compound; case; method; remark; result
pristine Co(0001); reaction HfCpCl3 → Hf(C5H5)Cl2* + Cl* (HfCpCl3 = trichloro(cyclopentadienyl)hafnium), 0.84 nm² periodic slab model; RPBE//r2SCAN+rVV10; not checked against measurements; ΔE, separated reactants → adsorbed products 0.11 eV
bare W(110); "reaction C2H3O2* → C2H3O* + O* at a full inhibitor layer of acetic acid (bound by AcOH → C2H3O2* + ½ H2; 7.4 per nm²), 1.48 nm² cell"; transition-state theory on r2SCAN+rVV10; "this method missed its lab check on layers' densities and losses; faster ways of decomposing weren't searched; the loss may only thin the layer; the product can fall back, so it assumes a further step that takes 1 s; the products may lie far above their lowest places; with estimated vibrations"; "log10 of net reaction events per site per second at 150 °C, disregarding competing reactions -22.9; log10 of net reaction events per site per second at 250 °C, disregarding competing reactions -18.5; log10 of net reaction events per site per second at 350 °C, disregarding competing reactions -15.6; log10 of net reaction events per site per second at 450 °C, disregarding competing reactions -13.5"